Computed values

PBEsol gives monoclinic Al6Sb5As (Pm, #6) (+1.5% uniaxial strain along [100]) a lattice constant a of 7.565 angstrom, a unit-cell parameter b of 4.288 angstrom, a length of lattice vector c of 10.50 angstrom, a crystallographic density Dx of 4.121 g/cc, an average nearest-neighbor distance ⟨dNN⟩ of 2.608 angstrom and a min. Al–1NN distance of 2.487 angstrom.